reaction Ru(tmm)(CO)3* → Ru(CO)3* + tmm* on Ru(0001) precovered with 7.5 CO per nm², 1.59 nm² cell, tmm: trimethylenemethane
functional: RPBE//rev-vdW-DF2
remark: a lower path may have been missed; only an estimate, as no saddle converged; the reactant is unbound in this method, so this means little
barrier height from the adsorbed reactant to the transition state: 1.33 eV

2H-tungsten(IV) sulfide in P63/mmc, V_{S}–Ta_{W}, 2H stacking, cell parameters taken from experiment, defect charge -1
functional: DFT (r2SCAN)
W Bader charge averaged over 2 atoms located 2.5 Å from the center of the defect: 1.08 e
S Bader charge averaged over 2 atoms located 2.5 Å from the center of the defect: -0.77 e
Bader partial charge q on one sulfur atom lying 2.6 Å from the defect center: -0.76 e
S Bader charge averaged over 2 atoms located 3.3 Å from the center of the defect: -0.72 e
W Bader charge averaged over 2 atoms located 3.4 Å from the center of the defect: 1.32 e
S Bader charge averaged over 2 atoms located 3.4 Å from the center of the defect: -0.74 e

NiAl(110)-supported Re_6 cluster (bare support), lowest-energy geometry found, no chemical reaction with the support
functional: r2SCAN+rVV10
remark: this method missed its lab check
energy per atom to break the cluster up completely into isolated adatoms on the surface: 1.81 eV
formation energy per atom relative to the bulk metal: 2.04 eV
per-atom atomization energy of the supported cluster, to free atoms and the bare surface: 5.92 eV
energy to split into supported clusters of 4 and 2 atoms: 2.74 eV
energy to split into supported clusters of 3 and 3 atoms: 3.75 eV

silicon carbodiimide nitride in Aea2, Pt_{i}
functional: G₀W₀@r2SCAN + r2SCAN relaxation energies
remark: a lower state may be missing; spin-orbit coupling matters here, and is left out; less sure for a partly filled d or f shell; the host's gap may be too narrow; not converged with the cell's size; not checked against measurements
transition level ε(0/2-) measured from the VBM: 4.26 eV